DFT-HSE06 run on K2NiF4 (I4/mmm) (remark: not the ground state; doubtful: it includes the strain energy of another functional's geometry) finished: energy of formation = -2.74 eV/atom
PET-OMAD-S (machine-learned potential) run on Ru3GaGe2 (P6/mmm), P6/mmm order with 30% unlike pairs finished: energy of formation = -0.01 eV/atom